Formula & Space group & Case & Functional & E$_{vac}$ − E$_{CBM}$ [eV] \\
\hline
3C-SiC & F-43m & (110) surface, 10.8 Å film, hydrogen-capped & HSE06@PBE & 2.9 \\
gallium(III) nitride & - & (001) thin film, about 8 Å thick, with Al for the outermost Ga & DFT (PBEsol) & 2.7 \\